Computed values

[PBEsol] orthorhombic W5Ge3Si7 [Fmm2], +2.25% biaxial strain in the (001) plane, other dimensions held: density of states within about 0.4 eV of the Fermi level = 0.179 states/eV per atom
[PBE] trigonal NbWMo2S8 [P3m1] (remark: doubtful): density of states within about 0.4 eV of the Fermi level = 0.187 states/eV per atom
[optB88-vdW] ZrMo2ReS8 [P3m1], +1.2% biaxial strain in the (0001) plane (remark: doubtful): density of states within about 0.4 eV of the Fermi level = 0.279 states/eV per atom
[PBEsol] ZrHf7Si8 [Pmmm], at 4 GPa: density of states within about 0.4 eV of the Fermi level = 0.472 states/eV per atom
[PBEsol] trigonal Au5Pd3Sn8 [P-3m1], +1.5% biaxial strain in the (0001) plane: density of states within about 0.4 eV of the Fermi level = 0.406 states/eV per atom, energy relative to the unstrained cell = 4.034 meV/atom, mean in-plane stress, positive in tension = 2.022 GPa
[PBE] cubic Ca3TaO4 [Pm-3m] (remark: doubtful): density of states within about 0.4 eV of the Fermi level = 0.329 states/eV per atom
[PBE+D3(BJ)] W3MoS2Te6 [Pm]: density of states within about 0.4 eV of the Fermi level = 0.308 states/eV per atom
[r²SCAN] PtNi2GeSi2 [Pmm2], at 8 GPa: density of states within about 0.4 eV of the Fermi level = 0.240 states/eV per atom
[r²SCAN] trigonal WTaAl10 [P312] (remark: doubtful): density of states within about 0.4 eV of the Fermi level = 0.256 states/eV per atom
[r²SCAN] rhombohedral HfZr3Se8 [R-3m]: density of states within about 0.4 eV of the Fermi level = 0.304 states/eV per atom
[AM05] trigonal Ni7Ge2Si2 [P3m1]: density of states within about 0.4 eV of the Fermi level = 0.491 states/eV per atom
[r²SCAN] Ti7CN6 [R-3m], -3.6% uniaxial strain along [1-100]: density of states within about 0.4 eV of the Fermi level = 0.369 states/eV per atom, energy relative to the unstrained cell = 19.61 meV/atom, uniaxial stress, positive in tension = -18.28 GPa
[PBE] orthorhombic CuGe2 [Fmmm]: density of states within about 0.4 eV of the Fermi level = 0.350 states/eV per atom
[LAK] tetragonal MnCo [P4/mmm], on the lattice of MnPd (remark: doubtful: it relaxed to a cell whose proportions differ from the given one's by over 8%): density of states within about 0.4 eV of the Fermi level = 0.624 states/eV per atom, spin polarisation near the Fermi level = -19.20 %, largest spin moment on one atom = 4.270 μB
[r²SCAN] Co7Si4 [P-6m2], no spin (remark: doubtful: the average over energy may be far from the value at the Fermi level itself, and can even change the other way): density of states within about 0.4 eV of the Fermi level = 0.989 states/eV per atom
[PBE] orthorhombic Nb3WO8 [Immm]: density of states within about 0.4 eV of the Fermi level = 0.452 states/eV per atom
[PBE] hexagonal pentatantalum trisilicide [P63/mcm]: density of states within about 0.4 eV of the Fermi level = 0.630 states/eV per atom
[PBEsol] orthorhombic PdPt2Te3 [Cmc21]: density of states within about 0.4 eV of the Fermi level = 0.544 states/eV per atom
[PBE+D3(BJ)] trigonal SnW2MoS8 [P3m1], -1% uniaxial strain along [11-20]: density of states within about 0.4 eV of the Fermi level = 0.083 states/eV per atom, energy relative to the unstrained cell = 1.190 meV/atom, uniaxial stress, positive in tension = -1.916 GPa
[PBEsol] hexagonal TiPd6Ge3Si3 [P-6m2]: density of states within about 0.4 eV of the Fermi level = 0.523 states/eV per atom, spin polarisation near the Fermi level = 5.21 %, largest spin moment on one atom = 0.512 μB
[PBE] Ru4RhCoAl6 [P4mm]: density of states within about 0.4 eV of the Fermi level = 0.541 states/eV per atom
[PW91] Hf6CoNi3Si6 [Cm], +0.75% biaxial strain in the (001) plane: density of states within about 0.4 eV of the Fermi level = 0.525 states/eV per atom
[LDA] trigonal GaAl5N5As [P3m1]: density of states within about 0.4 eV of the Fermi level = 0.096 states/eV per atom
[PBEsol] Hf6C5 [C2/m]: density of states within about 0.4 eV of the Fermi level = 0.227 states/eV per atom